According to PBEsol on rescaled r2SCAN geometries, a freestanding 1.17 nm (110) film of Ta (Im-3m, cubic) (slab of 5 atomic layers, ordered O adlayer (6.5 atoms/nm²) on the top surface, 300 K, transport along [001]) (remark: not checked against measurements) has a ballistic conductance per width of 21.0 G₀/nm, a ballistic conductance per cross-sectional area of 1.40 ×10¹⁵ S/m², a ratio to the bulk's ballistic conductance per area of 0.757, a ratio to the bulk's conductivity (at the same constant relaxation time) of 0.565 and a ratio to the clean film's ballistic conductance (along the same crystal direction) of 0.836.

At the HSE06//r2SCAN+rVV10 level, the reaction O(surface) + Br2(g) → 2 Br(surface) + 1/2 O2(g) on initially clean bixbyite In2O3(111) with 0.6 O atoms per nm² each replaced by 2 Br (cell area 1.78 nm²) (remark: not checked against measurements) shows a mean reaction energy (from zero up to this coverage) of -1.76 eV.

At the transition-state theory on optB88-vdW//r2SCAN+rVV10 level, the reaction C3H9Si* + H2 → C3H10Si + H* at a full inhibitor layer of (diethylamino)trimethylsilane (bound by SiMe3(NEt2) + H* → SiC3H9* + C4H11N; 2.8 per nm²) on amorphous SiO2 with 4.1 OH per 100 Å² of surface (supercell area 1.45 nm², p_gas = 10 Pa) (remark: r2SCAN+rVV10 missed its lab check on layers' densities and losses; one patch of a glass that a learned potential made; the slab has a lower form) shows a Arrhenius activation energy of the reaction from the adsorbed state (250 °C) of 2.46 eV, a log10 of the rate constant of the reaction from the adsorbed state in s⁻¹ (250 °C) of -14.7, a log10 of the reverse rate constant in s⁻¹ (250 °C) of -3.0, a log10 of the rate constant of desorption of the gaseous product in s⁻¹ (250 °C) of 11.6 and a log10 of the reaction probability per collision (250 °C) of -26.1.

At the optB88-vdW on rev-vdW-DF2 geometries level, an ordered monolayer of the phosphonic acid C8H19O3P (R-PO(OH)2 → RPO3H* + ½ H2, R = octyl) on (110) face of bare tungsten (4.72 molecules/nm², 1 per cell) (remark: not checked against measurements) shows a reaction energy per molecule (from the uncoated surface and the gas, negative if favourable) of -3.78 eV.

At the RPBE level, Zn at the coincidence interface of Cu(111) with N-terminated TiN(111) (one solute atom per 0.66 nm², matched at 4:3 surface cells, rotated by 30°, TiN strained by -2.4% and -2.4%) (remark: the same calculation in r2SCAN missed its lab check; an idealized interface, with no sites tried inside the TiN) shows a Rice-Wang change in the work of separation per solute atom (negative if embrittling) (solute on the Cu fracture surface) of -0.19 eV.

At the r2SCAN level, interstitially incorporated Ru in amorphous NbN (atom relaxed after insertion at the largest voids, unweighted mean over sites) (remark: a learned potential made the glass) shows a Bader charge of Ru (at the easiest hop's saddle) of -0.02 e, a Bader volume of Ru (at the easiest hop's saddle) of 16.7 Å³, a magnetic moment of Ru (at the easiest hop's saddle) of 0.0 μB and a distance from Ru to its nearest atom (at the easiest hop's saddle) of 2.00 Å.

According to r2SCAN-D4//ωB97X-D3(BJ), gaseous SnBrI2 (name: bromodiiodotin) (remark: not checked against measurements) has a vertical ionization energy of 8.43 eV, an adiabatic ionization energy of 7.94 eV and an adiabatic electron affinity of 3.81 eV.

According to r2SCAN+rVV10, an isolated Mo adatom on Ru(0001) with 25% Ga in the top layer (remark: this method missed its lab check on metal adatoms; the slab's magnetism may be an artefact; the added element's arrangement is assumed) has an adsorption energy from the free atom (negative if bound) of -4.653 eV.

According to LAK on r2SCAN geometries, a Ga atom (bonded to 4 O; 3.77 Å from the defect) at an O vacancy holding one H (charge -1; as H on metal; the missing O was bonded to 2 In, 1 Ga and 1 Zn; nearest metals Ga at 1.7 Å, Zn at 2.6 Å, In at 2.6 Å, In at 3.0 Å and Zn at 3.4 Å) in low-density amorphous InGaZnO4 (4.75 g/cm³) (remark: such values missed their lab check; a learned potential made the glass; it may ionize in a larger cell; metals trap two of the electrons, and in HSE06 such forms are almost never as stable as charge +1; includes a lasting rearrangement of the glass) has a quadrupole coupling C_Q of ⁷¹Ga of -18.6 MHz.

At the HSE06 (relaxed in HSE06) level, interstitial H in amorphous In-Zn-O with an In/Zn atomic ratio of 1/1 (162-atom supercell, sample 2, E_F at the CBM, referenced to ½H2) (remark: a learned potential made the glass; not checked against measurements; the trap may ionise in a larger cell; includes a lasting rearrangement of the glass) shows a formation energy at the most stable site (charge -1, as a hydroxyl beside two trapped electrons) of -0.03 eV.

According to r2SCAN+rVV10, a substrate-free HfO2 film 8 cation layers thick, cut parallel to the (112) plane of the tetragonal P42/nmc crystal (Miller indices refer to a 3.6 × 3.6 × 5.2 Å cell, 1×2 supercell, clean surfaces) (remark: this method missed its lab check; it may have no barrier to the lower form; only metastable) has a change from the bulk in the spacing between cation layers 1 and 2 (counted from the surface, mean of both faces) of -12.7 %, a change from the bulk in the spacing between cation layers 2 and 3 (counted from the surface, mean of both faces) of 6.3 %, a change from the bulk in the spacing between cation layers 3 and 4 (counted from the surface, mean of both faces) of -3.5 % and a change from the bulk in the spacing between cation layers 4 and 5 (counted from the surface, mean of both faces) of 4.8 %.

According to r2SCAN+rVV10, O-deficient antipolar orthorhombic (Pbca) ZrO2 with 6.25% of the O sites vacant, uncompensated (Zr32O60 periodic cell, no epitaxial constraint, relaxed lattice) (remark: not checked against measurements) has a calculated band gap (counting any defect levels) of 1.32 eV.

According to r2SCAN, Cu on Si's site in Si2ON2 (Cmc21) (remark: the spin is unsure) has a local moment on the Cu atom (charge 0, in its PAW sphere) of 0.96 μB, a local moment on the Cu atom (charge -1, in its PAW sphere) of 0.88 μB and a local moment on the Cu atom (charge -2, in its PAW sphere) of 0.64 μB.

According to PBE0-D3(BJ)//ωB97X-D3(BJ), the gas-phase electron-impact dissociative ionization IrCl(PF3) + e⁻ → Cl⁺ + Ir(PF3) + 2e⁻ (remark: not checked against measurements) has a thermochemical threshold energy at 0 K of 16.45 eV.

At the r2SCAN+rVV10 level, a single copper adatom on the silicon (100)-(2×1) surface with one chlorine atom bonded to every dimer atom (remark: may depend on the cell and k-mesh) shows a distance to the nearest Cl atom (at the easiest hop's saddle) of 2.29 Å, a height above the clean surface's outermost atom (at the easiest hop's saddle) of -1.72 Å and a magnitude of its Hirshfeld spin moment (at the easiest hop's saddle) of 0.00 μB.

According to r2SCAN+rVV10, the reaction Si2H6(g) → Si2H5* + H* (dissociative adsorption) at the two atoms of one dimer (bare Ge and bare Ge) on otherwise H-terminated Ge(001)-(2×1) (surface supercell of 2.56 nm²) (remark: this method missed its lab check on barriers) has an activation barrier (from the adsorbed state) of 0.47 eV, a transition-state energy (relative to the separated reactants) of -0.01 eV, a reverse barrier of 1.78 eV and an overall barrier (largest rise from any state to a later one) of 0.47 eV.